DFT results

[HSE06] Mg3La2 (C2/m) (remark: doubtful: the cells may differ in a second way, such as a distortion that only some of them made, so their differences needn't come from the stated change): mean atomic volume = 29.5 Å^3/atom